Simulation summary

PBE predicts that monoclinic Ta2NbCo8Al (C2/m) has a mean nearest-neighbour (NN) distance of tantalum for a coordination number of 12 of 2.620 Å and a mean nearest-neighbour (NN) distance of niobium for a coordination number of 12 of 2.605 Å. PBEsol predicts that orthorhombic Ti2V4TaNbSi8 (Amm2) has a mean nearest-neighbour (NN) distance of tantalum for a coordination number of 12 of 2.749 Å.